Computed values

When an additional Ar atom in a-WN (mean over cells, at the most stable site) is calculated with r2SCAN (remark: a most stable site has a host atom moved to another place, and a lower one may have been missed; a learned potential made the glass), the distance from Ar to the nearest host atom is 2.54 Å and the coordination number of Ar is 7.7.